At the HSE06 on r2SCAN geometries level, a single interstitial Ga atom in a-SiBCN:H with 8% H (total cell charge 0, mean over cells of the lowest-energy site) (remark: not checked against measurements; the glass is a bond-switching model; the guest binds to a flaw of the glass in some cells; the glass settled further in some cells) shows a solution energy (against a free Ga atom) of -2.27 eV.
According to r2SCAN on r2SCAN+rVV10 geometries, one HF molecule in hydrogenated amorphous silicon carbide (SiC:H) with 42% H (modelled as Si40C44H60) (at one cell's lowest site, centred 2.38 Å from the nearest atom of the undisturbed glass, closest contact H to C 1.79 Å) (remark: not checked against measurements; the glass is a bond-switching model) has a solution energy (from the free gas, negative if bound) of -0.36 eV.
At the r2SCAN+rVV10 on rescaled r2SCAN geometries level, an interstitial H atom in trimolybdenum silicide (Pm3̄n, cubic) (minimum-energy configuration, H uptake from H₂ gas) (remark: not checked against measurements) shows a solution energy (without zero-point energy) of 1.01 eV and a solution energy (with zero-point energy from r2SCAN) of 1.15 eV.
At the RPBE on rescaled r2SCAN geometries level, interstitial N in IrAl (Pm-3m) (most stable site, N taken from N2 gas) (remark: not checked against measurements; the real crystal is probably full of vacancies, unlike this ideal one) shows a solution energy (without zero-point energy) of 3.34 eV and a solution energy (with zero-point energy from r2SCAN) of 3.39 eV.
According to PBEsol on rescaled r2SCAN geometries, the V_Al–B complex in nickel monoaluminide (Pm3̄m, cubic) (B adjacent to 8 Ni and 6 Al, including the cost of creating the vacancy, alpha-rhombohedral boron as B source, elemental reservoir for the removed Al) (remark: not checked against measurements) has a solution energy (without zero-point energy) of 2.12 eV.
According to DFT-r2SCAN, a Ta-for-Ti substitution in titanium disilicide (Fddd, orthorhombic) (rich limits from the elemental reference phases or the onset of spontaneous vacancy formation, neglecting secondary compound phases) (remark: not checked against measurements) has a solution energy (Ti-rich, Ta from bulk Ta) of 0.10 eV and a solution energy (Si-rich, Ta from bulk Ta) of -1.48 eV.
According to PBE0-D3(BJ) on r2SCAN+rVV10 geometries, one Ne atom in vitreous HfSiO₄ (site of lowest insertion energy in one supercell, nearest atom of the unperturbed glass 3.07 Å from its center, tightest contact Ne–O 3.09 Å) (remark: not checked against measurements; a learned potential made the glass) has a solution energy (from the free gas, negative if bound) of -0.11 eV.
According to rev-vdW-DF2 on r2SCAN+rVV10 geometries, one Ar atom in vitreous HfO₂ (site of lowest insertion energy in one supercell, nearest atom of the unperturbed glass 0.94 Å from its center, tightest contact Ar–O 2.66 Å) (remark: not checked against measurements; a learned potential made the glass; bonds of the glass change) has a solution energy (from the free gas, negative if bound) of 2.35 eV.
According to RPBE on r2SCAN geometries, interstitial Al in W2N (I41/amd) (remark: not checked against measurements; the host's order may not be its lowest; a lower, wholly distorted structure isn't counted; it pushes an atom of N off its site) has a solution energy (against bulk Al) of 5.90 eV.
At the HSE06 on r2SCAN geometries level, an excess Mo atom in non-crystalline HfSiO₄ (defect charge +3, EF at mid-gap, mean over cells (lowest-energy site in each)) (remark: not checked against measurements; a learned potential made the glass) shows a solution energy (against a free Mo atom) of -3.89 eV.
At the PBEsol on r2SCAN geometries level, a Mo-for-Ti substitution in TiAlN₂ (I4₁/amd, tetragonal) (ordered alloy) (remark: not checked against measurements) shows a solution energy (against bulk Mo and bulk Ti) of 2.69 eV.
At the RPBE on r2SCAN geometries level, interstitial Al in V2N (P-31m) (remark: not checked against measurements) shows a solution energy (against bulk Al) of 5.09 eV.